With DFT-LDA, we obtain for FeCoMn2B4 (space group Pm) a volume of 7.6 Å³/atom.
Calculations on tetragonal AuBi3 (space group P4/mmm, no. 123) with SevenNet-0 (machine-learned potential) yield a volume of 32.2 Å³/atom.
With DFT (PBE), we obtain for monoclinic scandium orthoaluminate (space group Cm, no. 8) (-2.4% uniaxial deformation along [001]) a calculated smallest direct gap of 4.198 eV.
Calculations on cubic Au3Al (space group Pm-3m, no. 221) (constrained to the Au3Mg lattice) with DFT (PBE) yield a density of states within about 0.2 eV of the Fermi level of 0.337 states/eV per atom, a mean Fermi velocity of 10.71 10⁵ m/s, a shear modulus (Hill average) of 18.33 GPa, a Young's modulus (Hill average) of 52.15 GPa, an elastic constant C11 of 125.8 GPa and an elastic constant C12 of 105.2 GPa.
Calculations on monoclinic Hf3TaTi2N6 (space group C2/m, no. 12) (biaxially strained by -3% in the (001) plane) with DFT (r2SCAN) yield a lattice constant a of 9.576 Å, a lattice constant b of 4.290 Å, a lattice constant c of 6.387 Å, a density of 11.96 g/cm³, a mean distance to the nearest neighbour of 2.145 Å and a shortest distance from Hf to its first shell of neighbours of 2.145 Å.
With DFT (r2SCAN), we obtain for Ni2PtCuAl2 (space group P-4m2) (at 20 GPa) a density of states within about 0.2 eV of the Fermi level of 0.535 states/eV per atom.
With DFT (PBEsol), we obtain for rhombohedral CuZnO2 (space group R3m, no. 160) a lattice constant a of 3.188 Å, a lattice constant c of 15.67 Å, a density of 5.814 g/cm³, a mean distance to the nearest neighbour of 1.938 Å and a shortest distance from Cu to another atom of 1.931 Å.
Calculations on rhombohedral SrCa (space group R-3m, no. 166) with PET-OMat-S (machine-learned potential) yield a shear modulus (Hill average) of 6.10 GPa, a Young's modulus (Hill average) of 15.89 GPa, an energy relative to the Pmma structure of 1.21 meV/atom, a Poisson's ratio (Hill average) of 0.303, a longitudinal speed of sound in a polycrystal of 3.139 km/s and a transverse speed of sound in a polycrystal of 1.667 km/s.
Calculations on hexagonal Co2Ni2SiGe (space group P-6m2, no. 187) (pressurized to 4 GPa) with DFT (PBE) yield a density of states within about 0.2 eV of the Fermi level of 0.723 states/eV per atom.
Calculations on chalcopyrite CuGaSe2 (space group I-42d) (+1.2% biaxial strain in the (001) plane) with mBJ yield a calculated band gap of 0.98 eV. Measurements on unstrained CuGaSe2 (chalcopyrite, I-42d) find a band gap of 1.71 eV.
Calculations on wurtzite manganese monoselenide with RPBE (remark: not the ground state) yield a largest spin moment on one atom of 4.367 μB.
With DFT (PBEsol), we obtain for Nb2TiVS8 (space group Cm) (+3% biaxial strain in the (001) plane) a lattice constant a of 14.73 Å, a lattice constant b of 4.943 Å, a lattice constant c of 7.545 Å, a density of 3.463 g/cm³, a mean distance to the nearest neighbour of 2.331 Å and a shortest distance from Ti to its first shell of neighbours of 2.269 Å.